Simulation summary

At the PET-OMAD-S (machine-learned potential) level, Nowotny–Juza LiCdAs shows a v<sub>L</sub> (polycrystal) of 4.000 km s⁻¹, a polycrystalline shear wave velocity of 2.292 km s⁻¹ and a Debye temperature Θ<sub>D</sub> from the average sound velocity of 278.4 K.

At the DFT (r2SCAN) level, rock-salt yttrium nitride [Fm-3m, No. 225] shows a v<sub>L</sub> (polycrystal) of 7.658 km s⁻¹, a polycrystalline shear wave velocity of 4.698 km s⁻¹ and a Debye temperature Θ<sub>D</sub> from the average sound velocity of 630.5 K.

At the PET-OMAD-S (machine-learned potential) level, indium aluminum gallium phosphide (In<sub>8</sub>Al<sub>3</sub>GaP<sub>12</sub>) [P1, No. 1] shows a v<sub>L</sub> (polycrystal) of 5.198 km s⁻¹, a polycrystalline shear wave velocity of 2.796 km s⁻¹ and a Debye temperature Θ<sub>D</sub> from the average sound velocity of 324.0 K.

At the DFT (PBEsol) level, Ti<sub>2</sub>Ru<sub>2</sub>IrRhAl<sub>2</sub> [I4mm, No. 107] shows a v<sub>L</sub> (polycrystal) of 6.261 km s⁻¹, a polycrystalline shear wave velocity of 3.409 km s⁻¹ and a Debye temperature Θ<sub>D</sub> from the average sound velocity of 472.3 K.

According to GFN1-xTB (tight binding), Cu4ICl3 [P-43m] has a v<sub>L</sub> (polycrystal) of 4.146 km s⁻¹, a polycrystalline shear wave velocity of 1.787 km s⁻¹ and a Debye temperature Θ<sub>D</sub> from the average sound velocity of 211.7 K.

At the DFT (PBEsol) level, silicon (Si) shows a v<sub>L</sub> (polycrystal) of 8.691 km s⁻¹, a polycrystalline shear wave velocity of 5.139 km s⁻¹ and a Debye temperature Θ<sub>D</sub> from the average sound velocity of 623.9 K. Experiment gives it a longitudinal speed of sound of 8.43 km/s (approximate, anisotropic), a transverse speed of sound of 5.4 km/s and a Debye temperature of 645 K (cubic, single crystal).

According to PBEsol+D3(BJ), Suzuki phase Na<sub>6</sub>CdCl<sub>8</sub> has a v<sub>L</sub> (polycrystal) of 4.126 km s⁻¹, a polycrystalline shear wave velocity of 2.354 km s⁻¹ and a Debye temperature Θ<sub>D</sub> from the average sound velocity of 277.3 K.

At the PET-OMAD-S+D3(BJ) (machine-learned potential) level, indium antimonide (InSb) shows a v<sub>L</sub> (polycrystal) of 3.316 km s⁻¹, a polycrystalline shear wave velocity of 1.873 km s⁻¹ and a Debye temperature Θ<sub>D</sub> from the average sound velocity of 192.7 K. In experiments on InSb (F-43m), the longitudinal speed of sound is 3.7 km/s, the transverse speed of sound is 1.91 km/s (293 K) and the Debye temperature is 203 K (referred to 0 K).

According to vdW-DF-cx, cadmium telluride (CdTe) has a v<sub>L</sub> (polycrystal) of 3.156 km s⁻¹, a polycrystalline shear wave velocity of 1.455 km s⁻¹ and a Debye temperature Θ<sub>D</sub> from the average sound velocity of 149.4 K. Measurements on it find a longitudinal speed of sound of 3.08 km/s, a transverse speed of sound of 1.7 km/s (zincblende, 300 K) and a Debye temperature of 162 K.

According to DFT (PBE), cubic perovskite cesium cadmium chloride has a v<sub>L</sub> (polycrystal) of 3.544 km s⁻¹, a polycrystalline shear wave velocity of 1.902 km s⁻¹ and a Debye temperature Θ<sub>D</sub> from the average sound velocity of 203.0 K.

At the DFT (PBEsol) level, Ta<sub>8</sub>BC<sub>3</sub> [P422, No. 89] shows a v<sub>L</sub> (polycrystal) of 5.538 km s⁻¹, a polycrystalline shear wave velocity of 3.141 km s⁻¹ and a Debye temperature Θ<sub>D</sub> from the average sound velocity of 443.8 K.

At the DFT (r2SCAN) level, ordered Mg<sub>0.5</sub>Hg<sub>0.5</sub>In<sub>2</sub>S<sub>4</sub> [F-43m, No. 216] shows a v<sub>L</sub> (polycrystal) of 4.670 km s⁻¹, a polycrystalline shear wave velocity of 2.276 km s⁻¹ and a Debye temperature Θ<sub>D</sub> from the average sound velocity of 267.8 K.

According to GFN1-xTB (tight binding), ordered AgBr<sub>0.25</sub>Cl<sub>0.75</sub> [P-43m, No. 215] has a v<sub>L</sub> (polycrystal) of 3.248 km s⁻¹, a polycrystalline shear wave velocity of 1.099 km s⁻¹ and a Debye temperature Θ<sub>D</sub> from the average sound velocity of 121.7 K.

At the MACE-MPA-0 (machine-learned potential) level, B6P4SbAs [C222] shows a v<sub>L</sub> (polycrystal) of 7.884 km s⁻¹, a polycrystalline shear wave velocity of 4.194 km s⁻¹ and a Debye temperature Θ<sub>D</sub> from the average sound velocity of 592.2 K.

According to SevenNet-l3i5 (machine-learned potential), intermetallic DyLaCdZn [F-43m, No. 216] has a v<sub>L</sub> (polycrystal) of 3.185 km s⁻¹, a polycrystalline shear wave velocity of 1.541 km s⁻¹ and a Debye temperature Θ<sub>D</sub> from the average sound velocity of 172.3 K.

According to PET-OMat-S (machine-learned potential), gallium antimonide (GaSb) has a v<sub>L</sub> (polycrystal) of 4.028 km s⁻¹, a polycrystalline shear wave velocity of 2.391 km s⁻¹ and a Debye temperature Θ<sub>D</sub> from the average sound velocity of 253.7 K. As measured, it has a longitudinal speed of sound of 4.3 km/s, a transverse speed of sound of 2.52 km/s and a Debye temperature of 266 K (zincblende, 300 K).

At the DFT (PBEsol) level, ordered GaP<sub>0.4</sub>As<sub>0.6</sub> [Imm2, No. 44] shows a v<sub>L</sub> (polycrystal) of 5.324 km s⁻¹, a polycrystalline shear wave velocity of 3.106 km s⁻¹ and a Debye temperature Θ<sub>D</sub> from the average sound velocity of 368.4 K.

At the DFT (LDA) level, intermetallic MnFe<sub>3</sub> [Pm-3m, No. 221] (remark: doubtful) shows a v<sub>L</sub> (polycrystal) of 7.840 km s⁻¹, a polycrystalline shear wave velocity of 4.361 km s⁻¹ and a Debye temperature Θ<sub>D</sub> from the average sound velocity of 677.4 K.

At the SevenNet-0 (machine-learned potential) level, cubic strontium hafnate [Pm-3m, No. 221] shows a v<sub>L</sub> (polycrystal) of 6.353 km s⁻¹, a polycrystalline shear wave velocity of 3.624 km s⁻¹ and a Debye temperature Θ<sub>D</sub> from the average sound velocity of 495.1 K. As measured, SrHfO3 (orthorhombic perovskite, Pnma) has a longitudinal speed of sound of 6118 m/s (ceramic, 298 K, 91% dense, ultrasonic pulse-echo), a transverse speed of sound of 3531 m/s (ceramic, 298 K, 91% dense, ultrasonic pulse-echo) and a Debye temperature of 490 K (ceramic, from elastic constants, 91% dense, ultrasonic pulse-echo).

According to PET-OMat-S (machine-learned potential), L12 PtNi<sub>3</sub> [Pm-3m, No. 221] has a v<sub>L</sub> (polycrystal) of 5.058 km s⁻¹, a polycrystalline shear wave velocity of 2.645 km s⁻¹ and a Debye temperature Θ<sub>D</sub> from the average sound velocity of 383.6 K.

According to PBEsol+D3(BJ)-ATM, zinc-blende mercury telluride (remark: doubtful: the k-mesh, or the interpolation on it, may be too coarse) has a v<sub>L</sub> (polycrystal) of 2.795 km s⁻¹, a polycrystalline shear wave velocity of 1.233 km s⁻¹ and a Debye temperature Θ<sub>D</sub> from the average sound velocity of 128.7 K. In experiments on it, the longitudinal speed of sound is 2.76 km/s (298 K) and the Debye temperature is 138 K.

At the DFT (PBEsol) level, intermetallic FeCoNi [P3m1, No. 156] shows a v<sub>L</sub> (polycrystal) of 5.687 km s⁻¹, a polycrystalline shear wave velocity of 2.681 km s⁻¹ and a Debye temperature Θ<sub>D</sub> from the average sound velocity of 408.2 K.

According to PET-OMat-S (machine-learned potential), GeSn4SiN8 [Pm] has a v<sub>L</sub> (polycrystal) of 5.802 km s⁻¹, a polycrystalline shear wave velocity of 2.711 km s⁻¹ and a Debye temperature Θ<sub>D</sub> from the average sound velocity of 366.9 K.

At the PET-MAD-S 1.6+D3(BJ) (machine-learned potential) level, In<sub>6</sub>Ga<sub>6</sub>As<sub>2</sub>PSb<sub>9</sub> [P1, No. 1] shows a v<sub>L</sub> (polycrystal) of 3.922 km s⁻¹, a polycrystalline shear wave velocity of 2.186 km s⁻¹ and a Debye temperature Θ<sub>D</sub> from the average sound velocity of 234.6 K.